formula	symmetry	case	functional	remark	result
Rb$_{2}$CdF$_{4}$	I4/mmm, tetragonal	-	r²SCAN+D3(BJ)-ATM	-	volume per atom 19.1 Å^3/atom
KIrS$_{2}$	R3m, rhombohedral	ε_[0001] = -1.5%, uniaxial	SOGGA11-X	-	volume per atom 20.1 Å^3/atom
Y$_{3}$FeSb	Pm-3m, cubic	-	PET-OMat-S (machine-learned potential)	-	K$_{0}$ 52 GPa
MgHf2O5	Cmcm	-	DFT-r2SCAN	-	volume per atom 13.2 Å^3/atom
HgF2	Pnma	+3% uniaxial strain along [100], other dimensions held	DFT-HSE06	without LO-TO splitting	highest optical phonon frequency at Γ 370 cm-1
discandium trisulfide	R-3c, rhombohedral	-	DFT-r2SCAN	-	volume per atom 21.2 Å^3/atom
Cu$_{2}$CdGeSe$_{3}$Te	Cm, monoclinic	+1% [010] uniaxial strain, lateral dimensions fixed	r²SCANh	-	calculated electronic band gap 0.66 eV
Hf$_{3}$NbC$_{2}$N$_{2}$	Cmmm, orthorhombic	-	PET-OMat-S (machine-learned potential)	-	enthalpy of formation -1.28 eV per atom